Calculated properties

rVV10 gives a sheet of trigonal AlAsSiS (P3m1, No. 156) (1 layer) (remark: doubtful) an electron affinity of 3.90 eV.
r²SCAN+D3(BJ)-ATM gives an orthorhombic ScIn3GaN5(100) slab (Imm2, No. 44) (5.2 Å film) (remark: doubtful: the cells may differ in a second way, such as a distortion that only some of them made, so their differences needn't come from the stated change) an electron affinity of 4.39 eV.
Experimentally, InN (P63mc) has an electron affinity of 5.8 eV (approximate value). r2SCAN meta-GGA gives the (10-10) surface of wurtzite InN (P63mc) (6.1 Å film) an electron affinity of 4.49 eV.
r2SCAN meta-GGA predicts that the (311) surface of α-Sn (Fd-3m) (9.9 Å film, hydrogen-capped) has an electron affinity of 3.97 eV.